Calculations on Ga-site Al (Al_Ga) in beta-Ga2O3 (q = 0, 6-coordinate Ga site, point group Cs) with HSE06 at r²SCAN's lattice yield an interatomic distance d_Al–O from the defect Al, averaged over 4 adjacent O atoms of 1.902 Å.
Calculations on Al on Zn's site next to Mg on Zn's site in wurtzite ZnO [P63mc] (charge +1, Cs symmetry) with PBEsol at r²SCAN's lattice yield an interatomic distance d_Al–O from the defect Al, averaged over 4 adjacent O atoms of 1.802 Å and an interatomic distance d_Mg–O from the defect Mg, averaged over 4 adjacent O atoms of 1.977 Å.
With RPBE at r²SCAN's lattice, we obtain for Al on La's site next to Zr on La's site in hexagonal La2O3 [P-3m1] (charge +1, C1 but nearly Cs symmetry) an interatomic distance d_Al–O from the defect Al, averaged over 4 adjacent O atoms of 1.810 Å.